tetragonal barium copper germanide BaCuGe$_{3}$ (space group I4mm, No. 107); PET-OMat-S (machine-learned potential); compression modulus 58 GPa